## pristine TiN(100), reaction IMe → C5H8N2* (in which its C bonds to the surface's N; IMe = 1,3-dimethylimidazol-2-ylidene), 1.16 nm² cell
r2SCAN+rVV10 results
dTS(C–N) of the bond formed in the reaction: 2.05 Å
lower bound on the imaginary frequency of the transition state: 289 cm⁻¹